HgIn2Se3 (C2/m) / r2SCAN+rVV10 / net magnetic moment μ 0.0 Bohr magnetons per atom
Ag3Al4 (R-3m) / LDA / net magnetic moment μ 0.0 Bohr magnetons per atom